DFT results

| Formula | Symmetry | Case | Theory | Remark | Result |
|---|---|---|---|---|---|
| LaZnPS | R3̄m | (112̄0) slab, t_film = 8.6 Å | MACE-MPA-0 (machine-learned potential) | - | surface energy 0.59 J/m2 |
| VSnSe4 | P-1 | - | r2SCAN+D3(BJ)-ATM | - | electronic density of states near the Fermi level (within about 0.4 eV) 0.543 states/eV per atom; degree of spin polarisation around EF 55.02 %; highest spin moment of any atom 1.506 Bohr magnetons |
| YAu₂Al₂ | I4/mmm | (100) slab, t_film = 6.1 Å | HSE06 | doubtful: it includes the strain energy of another functional's geometry | surface energy 1.42 J/m2 |
| ordered LaCsSe₀.₇₅S₀.₂₅Te | R3m | - | PBEsol | - | direction-averaged optical dielectric constant 5.959; zero-frequency electronic refractive index (directional average) 2.441 |